Simulation summary

Cu3 Ga2 Ni3 (No. 47) by r2SCAN → volume 11.5 Å³ per atom